First-principles data

compound	space group	method	remark	photon energy at which the direct absorption coefficient reaches 1 μm⁻¹ [eV]	calculated blueshift of the absorption onset from the bandgap [eV]	photon energy at which the direct absorption coefficient reaches 10 μm⁻¹ [eV]	direct absorption coefficient at 589 nm [per μm]	ideal solar conversion efficiency of a 0.5 micron thick PV cell without phonon-assisted absorption [%]
β-TiNaP₂O₇	-	r2SCAN+U shifted to the HSE06 gap	-	3.19	0.12	5.96	0.00	1.4
GaK₃O₃	C2/m, no. 12	r2SCAN shifted to the HSE06 gap	-	4.54	0.21	5.14	0.00	0.0
AcFrF₄	P4/mmm, no. 123	r2SCAN shifted to the HSE06 gap	-	7.64	0.27	9.46	0.00	0.0
PdNiFrF₅	Imma, no. 74	r2SCAN+U shifted to the HSE06 gap	-	4.11	0.97	5.38	0.00	1.1
Na2DyPuO6	R3	r2SCAN shifted to the HSE06 gap	4f levels left out	3.33	0.06	3.40	0.00	2.0
HgKI₃	Pna2₁, no. 33	r2SCAN+rVV10 shifted to the HSE06 gap	-	2.93	0.05	3.38	0.00	5.4
Te2O5	P21	r2SCAN shifted to the HSE06 gap	-	3.36	0.19	3.90	0.00	1.8
CaPb3Br8	R-3m	r2SCAN shifted to the HSE06 gap+SOC	-	2.96	0.08	3.53	0.00	4.9
Zr₃InF₁₅	R3̄c, no. 167	r2SCAN shifted to the HSE06 gap	-	7.99	0.04	8.31	0.00	0.0
C₂₃H₂₈N₂O₅	C2, no. 5	r2SCAN+rVV10 shifted to the HSE06 gap	-	5.22	0.41	5.35	0.00	0.0
C₆H₈O₆	P2₁, no. 4	r2SCAN+rVV10 shifted to the HSE06 gap	-	6.39	0.20	7.46	0.00	0.0
InCrB₂O₆	R3̄, no. 148	r2SCAN+U shifted to the HSE06 gap	-	5.12	0.11	5.35	0.00	0.0
NaTlF2	P4/nmm	r2SCAN+rVV10 shifted to the HSE06 gap	-	4.00	0.05	4.00	0.00	0.0
Rb3YAc2O6	C2/m	r2SCAN shifted to the HSE06 gap	-	4.70	0.22	5.22	0.00	0.0
NaFrF₂	P4/nmm, no. 129	r2SCAN shifted to the HSE06 gap+SOC	-	7.12	0.42	8.01	0.00	0.0
C₄H₆HgN₈S₂	P2₁/c, no. 14	r2SCAN+rVV10 shifted to the HSE06 gap	-	3.79	0.06	4.02	0.00	0.3
CrPu(BO3)2	R-3	r2SCAN+U shifted to the HSE06 gap	-	3.18	0.03	4.77	0.00	2.2
AmFr₂F₆	P3̄m1, no. 164	r2SCAN shifted to the HSE06 gap	-	5.75	2.31	5.86	0.00	0.2
LiAuCl4	C2/c	r2SCAN shifted to the HSE06 gap	-	3.18	0.11	3.51	0.00	2.8
ZrUBaO₆	P3̄1c, no. 163	r2SCAN shifted to the HSE06 gap+SOC	-	3.95	0.17	4.83	0.00	0.1
Cs3SrAg2(SCN)7	I-42m	r2SCAN shifted to the HSE06 gap	-	4.58	0.06	4.90	0.00	0.0
Be₂FrF₅	C2, no. 5	r2SCAN shifted to the HSE06 gap+SOC	-	8.82	0.25	9.79	0.00	0.0
Mg7Si2O8(OH)6	P63	r2SCAN shifted to the HSE06 gap	-	7.07	0.36	7.76	0.00	0.0
NbYBa₂O₆	I4/m, no. 87	r2SCAN shifted to the HSE06 gap	-	4.81	0.21	5.00	0.00	0.0
Bi2Ge2O7	C2/m	r2SCAN shifted to the HSE06 gap+SOC	-	3.77	0.98	4.21	0.00	1.3
ordered FrI₀.₅Cl₀.₅	R3̄m, no. 166	r2SCAN+rVV10 shifted to the HSE06 gap	-	4.66	0.05	5.55	0.00	0.0
HfAg₂Fr₂Se₄	C222, no. 21	r2SCAN+rVV10 shifted to the HSE06 gap	-	3.14	0.54	3.63	0.00	2.9
Sr₂LiKCl₆	R3, no. 146	r2SCAN+rVV10 shifted to the HSE06 gap	-	6.84	0.04	7.54	0.00	0.0
NbInBi₂O₇	Imma, no. 74	r2SCAN shifted to the HSE06 gap	-	3.48	0.38	3.80	0.00	1.4
Rb₃I₂Br	P3̄m1, no. 164	r2SCAN shifted to the HSE06 gap+SOC	-	4.67	0.10	5.71	0.00	0.0
GaNbP₂O₁₂S	Cc, no. 9	r2SCAN shifted to the HSE06 gap	-	4.46	0.07	4.73	0.00	0.0
TaLa₂KO₆	C2/m, no. 12	r2SCAN shifted to the HSE06 gap	-	5.68	0.35	6.34	0.00	0.0